## amorphous HfO2 with 6.7×10¹⁴ OH/cm², reaction O-[C4H12NSi]* + HfCp2Me2 → O-Hf(C5H5)2Me* + [C4H12NSi]Me (HfCp2Me2 = bis(cyclopentadienyl)dimethylhafnium) at a full inhibitor layer of bis(dimethylamino)dimethylsilane (bound by SiMe2(NMe2)2 + H* → SiC4H12N* + C2H7N; 1.7 per nm²), 1.19 nm² periodic slab model
r2SCAN+rVV10 results
remark: not checked against measurements; one patch of a glass that a learned potential made
reaction energy (from the separated reactants to the adsorbed products): -0.84 eV
reaction energy (from the separated reactants to the separated products): 0.25 eV

## elementary step WCl6* + Al* → WCl5* + AlCl* on W(110)
r2SCAN+rVV10//rev-vdW-DF2 results
remark: this method puts whole depositions too far uphill
reaction energy (each species adsorbed separately): -3.92 eV

## bare Ru(0001) surface, reaction SiH(NMe2)3 → Si(NMe2)3* + H* (SiH(NMe2)3 = tris(dimethylamino)silane) at a full inhibitor layer of (dimethylamino)trimethylsilane (bound by SiMe3(NMe2) → SiC5H14N* + ½ H2; 1.9 per nm²), 1.57 nm² periodic slab model
optB88-vdW//r2SCAN+rVV10 results
remark: not checked against measurements; the inhibitors move aside, over an unknown barrier
reaction energy (from the separated reactants to the adsorbed products): -0.98 eV

## the reaction TaCp(CO)4* → TaCp(CO)3* + CO* on Al-terminated Al3Ta(110)
RPBE//rev-vdW-DF2 results
remark: this method puts whole depositions too far uphill
reaction energy (each species adsorbed separately): -1.16 eV

## hydroxylated α-cristobalite SiO2(101) with 4.9 single silanols per nm², reaction O-Sn(NMe2)3* + H → O-Sn(NMe2)2* + HNMe2 (ligand's removal by a hydrogen atom; following O-H* + Sn(NMe2)4 → O-Sn(NMe2)3* + HNMe2; the grafted Sn is bonded to one O of the surface), 1.63 nm² simulation cell
HSE06-D3(BJ)//r2SCAN+rVV10 with a ωB97M-V cluster correction results
remark: not checked against measurements
reaction energy (from the separated reactants to the separated products): -1.58 eV
reaction energy (from the separated reactants to the adsorbed products, before desorption): -2.48 eV
desorption energy of the gaseous product: 0.90 eV

## the reaction CH3CH2CH2* → CH3CHCH2* + H* on Ni-terminated δ-Ni2Si(100) (axes b < a < c)
optB88-vdW//rev-vdW-DF2 results
remark: not checked against measurements
reaction energy (each species adsorbed separately): -0.23 eV

## surface step Si2H6* + Cl* → SiH3SiH2* + HCl* on an Mo(110) slab carrying 8.9 preadsorbed Cl atoms per nm², periodic surface cell of 1.12 square nanometres
optB88-vdW//rev-vdW-DF2 results
remark: not checked against measurements; an adsorbed state may be short-lived
reaction energy (each species adsorbed separately): 0.69 eV

## the reaction Ni(dmap)* + O* → Ni(CH3N(CH2)CH2CH(CH3)O)* + OH* on Ni(111), dmap: 1-dimethylamino-2-propoxide
r2SCAN+rVV10//rev-vdW-DF2 results
remark: this method puts whole depositions too far uphill
reaction energy (each species adsorbed separately): 0.10 eV

## bare TiN(100), reaction Hf(OiPr)4 → C12H27HfO4* + H* (by C-H scission, on the surface's metal atoms; Hf(OiPr)4 = tetraisopropoxohafnium), 1.78 nm² cell
rev-vdW-DF2//r2SCAN+rVV10 results
remark: not checked against measurements
reaction energy (from the separated reactants to the adsorbed products): -2.43 eV

## Si3H8(ad) + Br(ad) → SiH3SiH2SiH2(ad) + HBr(ad) on TiSi2(021) (C49 phase, Si termination, a < c < b)
RPBE//rev-vdW-DF2 results
remark: not checked against measurements; an adsorbate has partly split
reaction energy (each species adsorbed separately): 0.70 eV

## reaction Mo(HN(CH3)2)N* → MoN* + HN(CH3)2* on Mo/N-terminated β-Mo2N(001)
optB88-vdW//rev-vdW-DF2 results
remark: this method puts whole depositions too far uphill; the program warned about an electronic state
reaction energy (each species adsorbed separately): 0.26 eV

## bare Cu(111) surface, reaction RuO4 → RuO4* (between the inhibitors) at a full inhibitor layer of 1-hexyne (bound by BuCCH → C6H9* + ½ H2; 6.1 per nm²), 1.48 nm² periodic slab model
rev-vdW-DF2//r2SCAN+rVV10 results
remark: not checked against measurements; the inhibitors move aside, over an unknown barrier
reaction energy (from the separated reactants to the adsorbed products): -0.97 eV